Crystal & Symmetry & System & Theory & Remark & Result \\
\hline
NMe3 adsorbed on W(110), with half a layer of O in threefold hollows (2×1) & - & coverage 0.88 per nm², intact & r2SCAN+rVV10 & not checked against measurements & ΔE_ads (negative means binding) -1.01 eV \\
amorphous TiO₂ film surface with an areal OH density of 4.1/nm² & - & H2O adsorbed on a full inhibitor layer of (dimethylamino)trimethylsilane (bound by SiMe3(NMe2) + H* → SiC3H9* + C2H7N; 3.4 per nm²), 1.46 nm² cell, gas at 10 Pa & transition-state theory on r2SCAN+rVV10 & this method missed its lab check on layers' densities and losses; one patch of a glass that a learned potential made & lg θeq for molecular adsorption at 250 °C, with no reactions considered -6.9 \\
nitrogen vacancy located in the (213̄0) 180° domain wall of wurtzite-structure AlN & - & an IDB* with a kink every 2½ cells, whose step moves those kinks, charge +1, one defect per 82 Å² of wall & LDA on r2SCAN+rVV10 geometries & not checked against measurements; uncorrected for its images' field, which can attract the wall & easier-direction activation barrier for a domain-wall step across the defect 0.558 eV; activation energy of the single wall step that crosses the defect, taken in the harder direction 0.559 eV; largest overall uphill energy for the domain wall to get past the defect, easier of the two directions 1.196 eV; Ea for domain-wall motion past the defect (overall, hard direction) 1.221 eV \\
the gas-phase dissociative electron attachment e⁻ + MnCp2 → MnCp + Cp⁻ & - & - & r2SCAN-D4//ωB97X-D3(BJ) & not checked against measurements; a ground state's spin is unsure & minimum energy thermochemically required for the reaction at 0 K 1.23 eV \\
gas-phase dissociative ionization e⁻ + BMe2(NH3) → BMe2⁺ + NH3 + 2 e⁻ & - & - & CCSD(T)//ωB97X-D3(BJ) & not checked against measurements & minimum energy thermochemically required for the reaction at 0 K 6.89 eV \\
Rh (metallic rhodium) & Fm3̄m & 1/6[112̄](111) slip, under 2% compressive biaxial strain in the plane & PBEsol on r2SCAN geometries & not checked against measurements & unstable stacking fault energy γ_usf with relaxation only normal to the slip plane 523 mJ/m²; generalised stacking fault energy at complete slip, with relaxation restricted to the normal direction 240 mJ/m² \\
amorphous In-Ga-Zn oxide (In:Ga:Zn = 3:1:1) & - & O atom (bonded to 4 In; 2.78 Å from the defect) at interstitial H (charge -1; as H on metal; nearest metals Ga at 1.7 Å, In at 1.8 Å, Zn at 2.7 Å, In at 3.2 Å and In at 3.3 Å) & HSE06 on r2SCAN geometries & such values missed their lab check; a learned potential made the glass; usually not the lowest form at this charge & C_Q (e²qQ/h) of ¹⁷O -3.50 MHz \\
interstitially incorporated Al in amorphous Al₂SiO₅ & - & charge 0, mean over cells' lowest sites & r2SCAN & a learned potential made the glass & Bader charge of Al 2.05 e; total spin magnetic moment 1 μ_B \\
perovskite (CaTiO₃)_8 cell with Ti occupying 1 of the Ca positions and 1 more left vacant & - & lowest arrangement found, stress-free, space group Pmm2, pseudocubic axes a ≤ b ≤ c, single domain at 0 K and fixed strain & LDA & the same calculation in r2SCAN+rVV10 missed its lab check; the cell is polar, so this may be a frozen ferroelectric's response; r2SCAN+rVV10 overestimates undoped CaTiO3's permittivity & large-signal εr (E ∥ a, ±1 MV/cm) 107; electric-field-induced polarisation in the a direction at 1 MV/cm 9.42 μC cm⁻²; energy storage density at 1 MV/cm along the a axis 4.02 J/cm³ \\
Al (aluminum) & Fm3̄m & freestanding [111]-oriented nanowire, 0.59 nm in diameter,, 12 atoms per repeat, 300 K, current along the wire & RPBE on rescaled r2SCAN geometries & not checked against measurements; partly reconstructed from the ideal cut & ballistic conductance for a Fermi level shift of -0.2 eV 0.974 G₀; ballistic conductance for a Fermi level shift of -0.1 eV 0.120 G₀; ballistic conductance for a Fermi level shift of +0.1 eV 0.232 G₀; ballistic conductance for a Fermi level shift of +0.2 eV 2.02 G₀ \\
C (carbon) & Fd3̄m & fluorine on a lattice site (F_{C}), charge -1, 2 unpaired electrons, no free-carrier scattering, 1e20 defects/cm³ & PBEsol (partly with r2SCAN force constants) + T-matrix and Boltzmann transport & the same calculation in r2SCAN missed its lab check on dopants that give free carriers; leaves out scattering by the defect's spin or reorientation; from a small supercell, whose images affect the defect strongly & lattice thermal conductivity at 300 K with defect scattering from the mass difference only 1630 W m-1 K-1; lattice thermal conductivity κL at 300 K including only the force-constant perturbation of the defect 664 W m-1 K-1 \\
amorphous SiO₂ bearing 4.1 Si-CH₃ per nm², with adsorbed XeF₂ & - & coverage 0.69 per nm², intact & HSE06-D3//r2SCAN+rVV10 & not checked against measurements; one small patch, and a learned potential made the glass; at best metastable, as a reacted form is lower in r2SCAN+rVV10 & ΔE_ads (negative means binding) -0.45 eV \\
Mo(110) with half a monolayer of O adsorbed at three-fold hollows in a (2×1) pattern & - & surface Mo atom (bonded to O and 10 Mo, and to F of the adsorbate; 1.1 Å below the adsorbate-free surface's top heavy atom; one of 4 alike) beside reacted F2 (split into 2 × F (on Mo)), coverage 0.89 per nm² & r2SCAN on r2SCAN+rVV10 geometries & other products may be lower & ground-state Bader charge of Mo 0.53 e; final-state Bader charge of Mo, including the core-hole charge 0.09 e; initial-state ΔBE(Mo 3d5/2) range across like atoms (max − min) 0.13 eV \\
near-interface O vacancy with incorporated NH in model 2 of the a-SiO₂/a-InGaZnO₄ stack & - & 1.7 Å into the amorphous SiO2 from interface 1 & TASK & one site in one model; shallow levels aren't counted & equilibrium charge state over the entire bandgap of amorphous InGaZnO₄ 0.00 e \\
am-InGaZnO₄ & - & O atom (bonded to 2 In and 2 Ga; 3.37 Å from the defect) at an O vacancy (charge +2; the missing O was bonded to 2 In, 1 Ga and 1 Zn; nearest metals In at 2.3 Å, Zn at 2.4 Å, In at 2.5 Å, Ga at 2.8 Å and Zn at 3.3 Å) & LAK on r2SCAN geometries & such values missed their lab check; a learned potential made the glass & C_Q (e²qQ/h) of ¹⁷O -2.18 MHz \\
gaseous SiMe3(OtBu) & - & name: (tert-butoxy)trimethylsilane & ωB97M-V without VV10//ωB97X-D3(BJ) & - & permanent dipole moment (PDM) 0.99 D \\
the reaction CH3N(CH2)CHCHN(CH2)CH2* → CH3N(CH)CHCHN(CH2)CH2* + H* on Ni-terminated δ-Ni2Si(100) (axes b < a < c) & - & - & harmonic transition-state theory on rev-vdW-DF2 & this method missed its lab check on barriers & log10 k_fwd (s⁻¹) at 200 °C 4.7; log10 k_fwd (s⁻¹) at 300 °C 6.1; log10 k_fwd (s⁻¹) at 400 °C 7.1; log10 of the backward rate constant in site⁻¹ s⁻¹ at 300 °C and unit coverages 9.0 \\
pristine NiAl(110) & - & Cl atom (bonded to In, and to Al of the surface; one of 2 alike) of intact adsorbed InCl3, coverage 1.08 per nm² & r2SCAN ΔSCF on r2SCAN+rVV10 geometries & not checked against measurements & Cl 2p3/2 XPS chemical shift referenced to Cl bonded to In in the free InCl₃ molecule after addition of the adsorbate-free surface's work function -2.81 eV; Cl 2p3/2 XPS shift due to initial-state effects, relative to In-bound Cl in InCl₃ vapor, after adding the work function of the surface without adsorbate -0.30 eV; final-state effect on the Cl 2p3/2 core-electron binding energy shift from Cl bonded to In in gaseous InCl₃, with energy scales aligned by adding the adsorbate-free surface's work function -2.51 eV \\
hcp Ru(0001) / about 10 Å of melt-quenched TaN / fcc Cu(111) junction & - & the lowest in energy of 3 small samples, listed from the bottom up, matched at 12:13 surface cells, strained by up to 1.4%, each crystal's close-packed rows turned from the last one's by 16° & LAK + Landauer transport & the same calculation in r2SCAN missed its lab check on sharp joins of pure metals; a learned potential made the glass & specific resistance 4.98 fΩ m²; mean electron reflection probability for incidence from the lower Ru 89.9 %; 1 − T̄ for electrons incident from the upper Cu (T̄ = mean transmission probability) 84.3 %; Landauer conductance per unit cross-sectional area 0.1748 ×10¹⁵ S/m² \\
pair of neutral Pt and Bi atoms in vacuum & - & lowest electronic state found, relative to the separate atoms & scalar-relativistic ωB97M-V & not checked against measurements; lacks spin-orbit coupling, which matters here & E_int at R = 2 Å 0.950 eV; E_int at R = 2.2 Å -1.790 eV; E_int at R = 2.4 Å -2.392 eV \\
F/TiN(100) with 11.2 F atoms nm⁻² adsorbed on the originally clean surface & - & reaction 1/2 F2(g) → F(surface), 0.71 nm² cell & RPBE//r2SCAN+rVV10 & not checked against measurements; the slab may be too thin & average reaction energy from zero to this coverage -3.74 eV; mean energy of reaction for raising the coverage from 8.4 per nm² to this value -3.48 eV \\
4H-silicon carbide & - & fluorine-carbon pair (Fᵢ–Cᵢ), 4H polytype, charge -2, spin 1/2, about Cs symmetry, nucleus: C with 1 C at 1.45 Å and 3 Si at 1.80 to 1.93 Å, part of the defect and with the most spin, mean of 2 alike & HSE06 & - & isotropic ¹³C hyperfine coupling constant 26.9 MHz; anisotropic ¹³C HFC A_aniso (A∥ = A_iso + 2A_aniso) 28.9 MHz; Voronoi spin population of the atom 0.288 electrons; spin-up minus spin-down s occupation in the atom's PAW sphere 0.009 electrons; atomic p spin population ρp (PAW sphere) 0.153 electrons \\
the reaction 2 Ru(chd)(CO)3(g) + 6 SiH3Cl(g) → Ru2Si3(s) + 2 chd(g) + 3 SiCl2(g) + 6 CO(g) + 9 H2(g) & - & chd: 1,3-cyclohexadiene & optB88-vdW//rev-vdW-DF2 & this method missed its lab check, putting depositions too far uphill & electronic energy change of the reaction, ΔE 6.26 eV; reaction free energy at 200 °C with each gas at 1 bar -1.99 eV; reaction free energy at 300 °C with each gas at 1 bar -3.54 eV; reaction free energy at 400 °C with each gas at 1 bar -5.08 eV \\
Ta₂AlC & P6₃/mmc & vacancy-mediated migration of ruthenium, on Al's site, paired with a vacancy of Al & optB86b-vdW on r2SCAN geometries & not checked against measurements; activation energies built on it missed their lab check & Em in the (001) plane 0.93 eV; highest saddle-point energy for solute jumps, relative to the most stable solute–vacancy pair 0.93 eV \\